{"compound": "hexagonal Y2ScGa6", "space_group": "P6/mmm, No. 191", "method": "DFT-r2SCAN", "colour CIELAB (L*)": 75, "colour CIELAB (a*)": 0.00, "colour CIELAB (b*)": 2, "colour CIELAB (C*)": 2}
{"compound": "monoclinic Y5AsSe5", "space_group": "C2/m, No. 12", "method": "r²SCAN+rVV10", "colour CIELAB (L*)": 45, "colour CIELAB (a*)": -8, "colour CIELAB (b*)": -13, "colour CIELAB (C*)": 16}
{"compound": "Pd4Pt5Sn4", "space_group": "I4/m", "method": "DFT-r2SCAN", "colour CIELAB (L*)": 78, "colour CIELAB (a*)": 2, "colour CIELAB (b*)": 3, "colour CIELAB (C*)": 4}
{"compound": "La3SiBr3", "space_group": "I4132", "method": "r²SCAN+rVV10", "colour CIELAB (L*)": 51, "colour CIELAB (a*)": -2, "colour CIELAB (b*)": -5, "colour CIELAB (C*)": 6}
{"compound": "orthorhombic Ca2CoRh2Ir2B4", "space_group": "Fmmm, No. 69", "method": "DFT-r2SCAN", "colour CIELAB (L*)": 77, "colour CIELAB (a*)": 0.00, "colour CIELAB (b*)": 6, "colour CIELAB (C*)": 6}
{"compound": "rhombohedral ZnAlF6", "space_group": "R-3, No. 148", "method": "DFT-r2SCAN", "colour CIELAB (L*)": 32, "colour CIELAB (a*)": 11, "colour CIELAB (b*)": 39, "colour CIELAB (C*)": 41}
{"compound": "tetragonal Y4Rh3Zn", "space_group": "P4/mmm, No. 123", "method": "DFT-r2SCAN", "colour CIELAB (L*)": 70, "colour CIELAB (a*)": 5, "colour CIELAB (b*)": 1, "colour CIELAB (C*)": 5}
{"compound": "MgZr6Rh5", "space_group": "Immm", "method": "DFT-r2SCAN", "colour CIELAB (L*)": 76, "colour CIELAB (a*)": 2, "colour CIELAB (b*)": 9, "colour CIELAB (C*)": 9}